DFT-r2SCAN run on Ti on In's site near the interface of amorphous HfO2 on amorphous In3GaZn2O8, 0.9 Å into the amorphous In3GaZn2O8 from interface 2, at a site bonded to 6 O (remark: one site in one model; shallow levels aren't counted) finished: thermodynamically stable charge state for all Fermi levels in the gap of amorphous In₃GaZn₂O₈ = 1 e